Q: What does DFT (r2SCAN) give for orthorhombic CaLaO(BO₃) (space group Pnma, #62)?
A: The nearest-neighbour bond length d(B–O) is 1.39 Å, the nearest-neighbour bond length d(Ca–O) is 2.21 Å and the nearest-neighbour bond length d(La–O) is 2.32 Å.

Task: estimate the DFT (r2SCAN) result for orthorhombic Ho(SeO₃)Cl (space group Pnma, #62).
Answer: nearest-neighbour bond length d(Se–O) 1.67 Å, nearest-neighbour bond length d(Ho–O) 2.19 Å and nearest-neighbour bond length d(Ho–Cl) 2.71 Å

Task: estimate the r2SCAN+rVV10 result for La2TeS2 (space group P-3m1).
Answer: nearest-neighbour bond length d(La–S) 2.83 Å and nearest-neighbour bond length d(La–Te) 3.42 Å

Q: What does r2SCAN+U give for monoclinic Ag₅Co₂F₁₂ (space group C2/m, #12)?
A: The nearest-neighbour bond length d(Co–F) is 1.84 Å and the nearest-neighbour bond length d(Ag–F) is 2.14 Å.

Task: estimate the DFT (r2SCAN) result for tetragonal Li₂RuF₆ (space group P4₂/mnm, #136).
Answer: nearest-neighbour bond length d(Ru–F) 1.89 Å and nearest-neighbour bond length d(Li–F) 1.98 Å

Task: estimate the DFT (r2SCAN) result for rhombohedral Ba₂Zr₇O₁₆ (space group R3̄, #148).
Answer: nearest-neighbour bond length d(Zr–O) 2.05 Å and nearest-neighbour bond length d(Ba–O) 2.66 Å

Task: estimate the r2SCAN+rVV10 result for HfTe3 (space group P21/m).
Answer: first-neighbor distance r(Te–Te) 2.83 Å and nearest-neighbour bond length d(Hf–Te) 2.93 Å

Task: estimate the DFT (r2SCAN) result for orthorhombic Ag₂BiAsSe₄ (space group Imma, #74).
Answer: nearest-neighbour bond length d(As–Se) 2.78 Å, nearest-neighbour bond length d(Ag–Se) 2.79 Å and nearest-neighbour bond length d(Bi–Se) 2.91 Å

Task: estimate the DFT (r2SCAN) result for hexagonal Ca₇H₁₂Cl₂ (space group P6̄, #174).
Answer: nearest-neighbour bond length d(Ca–H) 2.22 Å and nearest-neighbour bond length d(Ca–Cl) 2.91 Å

Task: estimate the r2SCAN+U result for monoclinic CaMn(PO₄)₂ (space group C2/m, #12).
Answer: nearest-neighbour bond length d(P–O) 1.50 Å, nearest-neighbour bond length d(Mn–O) 1.84 Å and nearest-neighbour bond length d(Ca–O) 2.38 Å

Q: What does DFT (r2SCAN) give for cubic AgGaCr₄S₈ (space group F4̄3m, #216)?
A: The nearest-neighbour bond length d(Ga–S) is 2.32 Å, the nearest-neighbour bond length d(Cr–S) is 2.35 Å and the nearest-neighbour bond length d(Ag–S) is 2.43 Å.

Task: estimate the r2SCAN+rVV10 result for hexagonal Ge₂Sb₂Te₅ (space group P3̄m1, #164).
Answer: nearest-neighbour bond length d(Ge–Te) 2.96 Å and nearest-neighbour bond length d(Sb–Te) 2.99 Å

Task: estimate the DFT (r2SCAN) result for orthorhombic Ba₄AgAuO₆ (space group Cmcm, #63).
Answer: nearest-neighbour bond length d(Au–O) 2.00 Å, nearest-neighbour bond length d(Ag–O) 2.12 Å and nearest-neighbour bond length d(Ba–O) 2.58 Å

Q: What does DFT (r2SCAN) give for monoclinic Ba₃TaO₆ (space group C2/m, #12)?
A: The nearest-neighbour bond length d(Ta–O) is 1.99 Å and the nearest-neighbour bond length d(Ba–O) is 2.59 Å.

Q: What does DFT (r2SCAN) give for tetragonal NaSmTiO₄ (space group P4/nmm, #129)?
A: The nearest-neighbour bond length d(Ti–O) is 1.75 Å, the nearest-neighbour bond length d(Sm–O) is 2.27 Å and the nearest-neighbour bond length d(Na–O) is 2.29 Å.

Task: estimate the DFT (r2SCAN) result for MgCd2S3 (space group Imm2).
Answer: nearest-neighbour bond length d(Mg–S) 2.45 Å and nearest-neighbour bond length d(Cd–S) 2.54 Å

Q: What does r2SCAN+rVV10 give for monoclinic Sr₂AuP (space group P2₁/m, #11)?
A: The nearest-neighbour bond length d(Au–P) is 3.11 Å and the nearest-neighbour bond length d(Sr–P) is 3.13 Å.

Q: What does DFT (r2SCAN) give for monoclinic SrLaMgRuO₆ (space group Pc, #7)?
A: The nearest-neighbour bond length d(Ru–O) is 1.94 Å, the nearest-neighbour bond length d(Mg–O) is 2.05 Å, the nearest-neighbour bond length d(La–O) is 2.43 Å and the nearest-neighbour bond length d(Sr–O) is 2.50 Å.

Task: estimate the r2SCAN+U result for triclinic SrNi₂(PO₄)₂ (space group P1̄, #2).
Answer: nearest-neighbour bond length d(P–O) 1.51 Å, nearest-neighbour bond length d(Ni–O) 1.96 Å and nearest-neighbour bond length d(Sr–O) 2.51 Å

Task: estimate the DFT (r2SCAN) result for monoclinic La₂Cu₂O₅ (space group C2/m, #12).
Answer: nearest-neighbour bond length d(Cu–O) 1.87 Å and nearest-neighbour bond length d(La–O) 2.39 Å

Q: What does DFT (r2SCAN) give for triclinic YZr₉O₂₀ (space group P1, #1)?
A: The nearest-neighbour bond length d(Zr–O) is 2.03 Å and the nearest-neighbour bond length d(Y–O) is 2.21 Å.

Q: What does DFT (r2SCAN) give for NaPdZr2F11 (space group C2/m)?
A: The nearest-neighbour bond length d(Zr–F) is 1.96 Å, the nearest-neighbour bond length d(Pd–F) is 2.16 Å and the nearest-neighbour bond length d(Na–F) is 2.22 Å.

Q: What does DFT (r2SCAN) give for hexagonal Sc₅Si₃ (space group P6₃/mcm, #193)?
A: The nearest-neighbour bond length d(Sc–Si) is 2.72 Å.

Task: estimate the DFT (r2SCAN) result for tetragonal Y₃Ta₂N₆ (space group I4/mmm, #139).
Answer: nearest-neighbour bond length d(Ta–N) 1.93 Å and nearest-neighbour bond length d(Y–N) 2.24 Å

Q: What does r2SCAN+rVV10 give for tetragonal BiMgO₂F (space group P4mm, #99)?
A: The nearest-neighbour bond length d(Mg–F) is 1.90 Å, the nearest-neighbour bond length d(Mg–O) is 2.01 Å and the nearest-neighbour bond length d(Bi–O) is 2.23 Å.

Q: What does DFT (r2SCAN) give for tetragonal LuCu₂O₄ (space group I4₁/a, #88)?
A: The nearest-neighbour bond length d(Cu–O) is 1.87 Å and the nearest-neighbour bond length d(Lu–O) is 2.32 Å.

Q: What does DFT (r2SCAN) give for RbIn3Cr2O8(OH)6 (space group R-3m)?
A: The nearest-neighbour bond length d(O–H) is 0.97 Å, the nearest-neighbour bond length d(Cr–O) is 1.62 Å, the nearest-neighbour bond length d(In–O) is 2.13 Å and the nearest-neighbour bond length d(Rb–O) is 2.99 Å.

Q: What does DFT (r2SCAN) give for trigonal PbAs₂O₆ (space group P3̄1m, #162)?
A: The nearest-neighbour bond length d(As–O) is 1.84 Å and the nearest-neighbour bond length d(Pb–O) is 2.55 Å.

Q: What does DFT (r2SCAN) give for trigonal Y₂Rh₁₂Si₇ (space group P3̄, #147)?
A: The nearest-neighbour bond length d(Rh–Si) is 2.36 Å and the nearest-neighbour bond length d(Y–Si) is 3.07 Å.

Q: What does DFT (r2SCAN) give for ThO2 (space group Fm-3m)?
A: The nearest-neighbour bond length d(Th–O) is 2.43 Å.

Task: estimate the DFT (r2SCAN) result for trigonal Ti₃O (space group P3̄1c, #163).
Answer: nearest-neighbour bond length d(Ti–O) 2.11 Å

Q: What does DFT (r2SCAN) give for trigonal Y₂CH₂ (space group P3̄m1, #164)?
A: The nearest-neighbour bond length d(Y–H) is 2.32 Å and the nearest-neighbour bond length d(Y–C) is 2.51 Å.